Simulation summary

orthorhombic YCuSnS3 in Ama2, Co replacing Cu (CoCu), 1/6 substitution by DFT (PBEsol) (remark: doubtful) => calculated max. energy gap near E_F 0.361 eV
tetragonal Zn4SnGeO8 in I-4m2, Bi replacing Zn (BiZn), 1/8 substitution by rMGGAC => calculated max. energy gap near E_F 1.236 eV, calculated gap between the highest occupied and lowest unoccupied levels 0.000 eV